Formula, Space group, System, Functional, Remark, Result
tetragonal PtAl₄Sn, "P4/mmm, #123", -, PET-OMat-S (machine-learned potential), -, elastic constant C44 12.04 GPa; Poisson's ratio (Hill average) 0.411; longitudinal speed of sound in a polycrystal 4.104 km/s; transverse speed of sound in a polycrystal 1.598 km/s; elastic Debye temperature 198.0 K
tetragonal Ti₅Pd₂, "I4/mmm, #139", -, EAM (force field), doubtful: it relaxed to a cell whose proportions differ from the given one's by over 8%, elastic constant C44 77.59 GPa; Poisson's ratio (Hill average) 0.390
tetragonal Au₄Ni, "I4/mmm, #139", -, MACE-MPA-0 (machine-learned potential), -, elastic constant C44 37.47 GPa; Poisson's ratio (Hill average) 0.412; longitudinal speed of sound in a polycrystal 3.213 km/s; transverse speed of sound in a polycrystal 1.245 km/s; elastic Debye temperature 164.7 K
Ba3As2Sb, P-62m, -, PET-OMat-S+D3(BJ) (machine-learned potential), -, elastic constant C44 17.04 GPa; Poisson's ratio (Hill average) 0.327; longitudinal speed of sound in a polycrystal 3.058 km/s; transverse speed of sound in a polycrystal 1.552 km/s; elastic Debye temperature 154.1 K
Hg3MgSTe3, R3m, -, DFT (r2SCAN), -, elastic constant C44 10.84 GPa; Poisson's ratio (Hill average) 0.363; longitudinal speed of sound in a polycrystal 2.979 km/s; transverse speed of sound in a polycrystal 1.381 km/s; elastic Debye temperature 144.9 K
tetragonal Cd₄ZnSeTe₄, "I4̄m2, #119", -, PET-OMAD-S (machine-learned potential), -, elastic constant C44 21.35 GPa; Poisson's ratio (Hill average) 0.339; longitudinal speed of sound in a polycrystal 3.331 km/s; transverse speed of sound in a polycrystal 1.646 km/s; elastic Debye temperature 173.8 K
tetragonal Ni₃Ag₂Cu₂, "I4mm, #107", -, EAM (force field), -, elastic constant C44 54.13 GPa; Poisson's ratio (Hill average) 0.367; longitudinal speed of sound in a polycrystal 4.108 km/s; transverse speed of sound in a polycrystal 1.880 km/s; elastic Debye temperature 265.7 K
rhombohedral InGaAl₅As₇, "R3m, #160", same cell size and shape as InGaAl₅P₇, PET-OMAD-S (machine-learned potential), -, elastic constant C44 26.69 GPa; Poisson's ratio (Hill average) 0.365; longitudinal speed of sound in a polycrystal 5.578 km/s; transverse speed of sound in a polycrystal 2.572 km/s; elastic Debye temperature 312.4 K